Simulation summary

| Compound | Symmetry | Case | Method | Remark | Result | expt. |
|---|---|---|---|---|---|---|
| In₃AlAsP₃ | Pmm2 | - | DFT (r2SCAN) | - | volume 25.0 Å³/atom | - |
| B₄N₂PAs | P3m1 | +0.75% [112̄0]/[0001] shear strain | MS-B86bl | - | density of states within about 0.2 eV of the Fermi level 0.051 states/eV per atom; energy relative to the unstrained cell 0.264 meV/atom; shear stress 1.107 GPa | - |
| Ti₃WNi₂ | P4/mmm | - | DFT-PBEsol | - | elastic constant C33 244.8 GPa; elastic constant C44 57.29 GPa; Drude plasma energy (mean over directions) 4.442 eV; Drude plasma energy (in the basal plane) 4.701 eV; Drude plasma energy (along c) 3.873 eV; resistivity times mean free path, ρλ (mean over directions) 8.173 10⁻¹⁶ Ω m² | - |
| ordered MgSe₀.₅Te₀.₅ | R3m | - | GW (G0W0 from HSE06) | - | computed smallest direct gap 3.458 eV | - |
| ZrS₂ | R3̄m | (0001) biaxial strain, ε = -1% | r2SCAN+D3(BJ) | - | strain normal to the (0001) plane 0.496 % | - |
| GeF4 | I-43m | - | DD-RSH-CAM | - | computed smallest direct gap 14.07 eV | - |
| Sc₂InN₃ | Immm | ε_[100] = +2%, uniaxial | hybrid DFT (HSE06) | - | computed band gap 2.26 eV | - |
| Fe2AsPTe2 | P-1 | - | N12 | - | electron effective mass 0.92 m_e | - |
| ordered AlP₀.₅Sb₀.₅ | P4̄m2 | (110) biaxial strain, ε = -1% | DFT-PBEsol | - | volume 24.2 Å³/atom | - |
| wurtzite CdS | P6₃mc | +3% strain along the [0001] axis, no transverse cell relaxation | hybrid DFT (HSE06) | - | computed smallest direct gap 1.853 eV | unstrained CdS (wurtzite, P63mc): band gap = 2.45 eV |
| Cd₂ZnS₃ | P3m1 | - | hybrid DFT (HSE06) | - | volume 23.6 Å³/atom | - |
| BaAlBSnO6 | R3 | - | DFT (r2SCAN) | - | highest zone-centre vibration of the computed cell 1118 cm⁻¹ | - |
| YScAuAg | F4̄3m | - | PET-OMat-S (machine-learned potential) | - | longitudinal speed of sound in a polycrystal 3.431 km/s; transverse speed of sound in a polycrystal 1.349 km/s; elastic Debye temperature 162.8 K | - |
| CdSO₄ | Cmcm | - | hybrid DFT (HSE06) | - | computed smallest direct gap 5.421 eV | - |
| Fr2MoOI5 | I4mm | -1.5% uniaxial strain along [110] | hybrid DFT (HSE06) | not the ground state | volume 45.3 Å³/atom | - |
| Sr₃Al₂As₄ | C2/c | - | DFT-PBEsol | - | volume 26.3 Å³/atom | - |
| PtAu₄ | I4/m | ε_biax = +1.5% in the (100) plane, all other strains zero | DFT-PBEsol | - | lowest optical phonon at the zone centre (negative if imaginary) 74.84 cm⁻¹ | - |
| In₂Ga₂PSb₃ | Cm | at a pressure of 3 GPa | B1WC | - | computed smallest direct gap 0.909 eV | - |
| Ni₂AuAl | P4/mmm | - | rSCAN | - | formation energy -0.37 eV/atom | - |
| KAlSiO₄ | I4̄ | - | PBEsol+D3(BJ) | - | formation energy -2.78 eV/atom | KAlSiO4 (kalsilite, P63): formation enthalpy = -2111.8 kJ/mol (298 K) |
| MnPtCoNi₅ | P4/mmm | - | DFT-PBEsol | - | density of states within about 0.2 eV of the Fermi level 1.388 states/eV per atom; spin polarisation near the Fermi level -35.16 %; shear modulus (Hill average) 104.4 GPa; Young's modulus (Hill average) 269.3 GPa; elastic constant C11 300.1 GPa; elastic constant C12 176.1 GPa | - |
| ordered NiAl₁.₅In₀.₅ | Pn3̄m | - | MS1 | - | energy of mixing from NiIn2 and NiAl2 in the Fm-3m structure 52.46 meV/atom | - |
| Mg₂LaAs₂ | P3̄m1 | - | BLYP | - | computed band gap 0.00 eV | - |
| ordered Ti₂Se₀.₅S₀.₅ | P6̄m2 | in the Hf₄SeS lattice | DFT (r2SCAN) | - | computed band gap 0.00 eV | - |
| ScHfAu₂ | Fm3̄m | - | DFT (r2SCAN) | - | volume 19.4 Å³/atom | - |
| ordered Sr₀.₂₅Ca₀.₇₅S | P4/mmm | - | LC-ωPBE | - | computed band gap 8.39 eV | - |
| K3P | P6/mmm | - | WC | - | density of states within about 0.2 eV of the Fermi level 0.659 states/eV per atom; mean Fermi velocity 1.233 10⁵ m/s | - |
| IrPb | P63/mmc | - | DFT (r2SCAN) | - | density of states within about 0.4 eV of the Fermi level 0.539 states/eV per atom; highest zone-centre vibration of the computed cell 160.0 cm⁻¹ | - |
| Hf₂SnSb₃ | P4̄m2 | (100) biaxial strain, ε = +1.5% | hybrid DFT (HSE06) | - | computed band gap 0.00 eV | - |
| zinc-blende AlP | F-43m | -1% uniaxial strain along [110] | DFT-PBEsol | without LO-TO splitting | highest zone-center phonon 439 cm-1 | unstrained AlP (F-43m): zone-centre TO phonon = 54.6 meV (300 K) |
| Zr₆AuGa | Pm3̄ | - | SevenNet-l3i5 (machine-learned potential) | - | lowest optical phonon at the zone centre (negative if imaginary) 76.29 cm⁻¹ | - |
| ordered Hg₀.₂₅Mg₀.₇₅S | P4̄m2 | - | DFT-PBEsol | - | long-wavelength refractive index (mean over directions) 2.260 | - |